compound	symmetry	system	method	result
monoclinic Al$_{4}$SiO$_{8}$	#12	neutral oxygen-site vacancy (VO)	DFT (r2SCAN)	M$_{tot}$(with vacancy) − M$_{tot}$(pristine) 0.00 μB
La2UO6	Fddd	-	hybrid DFT (HSE06)	computed band gap E$_{g}$ 3.07 eV
monoclinic Ta$_{2}$MoO$_{6}$	#12	-	r2SCAN+U	calculated density 7.66 g/cm3
orthorhombic Ca$_{3}$Mg$_{21}$Ti$_{4}$O$_{32}$	#65	-	hybrid DFT (HSE06)	net magnetic moment μ 0.00 Bohr magnetons per atom